We ran r2SCAN on Pd2ScSi (space group Pnma, no. 62) and found that its mean atomic volume is 16.0 Å3/atom.

When Ca2TiO4 (space group I4/mmm) is calculated with HSE06, the computed minimum vertical gap between the valence and conduction bands is 3.82 eV, the volumetric mass density is 3.70 g/cm3 and the decomposition energy (negative if stable) is 68 meV/atom.

We ran r2SCAN on In4SiS4 (space group Pa-3) and found that its volumetric mass density is 4.45 g/cm3, its decomposition energy (negative if stable) is 17 meV/atom and its E_coh is 3.51 eV/atom.

When BiErO3 (space group Ibca, no. 73) (non-spin-polarized) is calculated with r2SCAN, the mean atomic volume is 15.7 Å3/atom.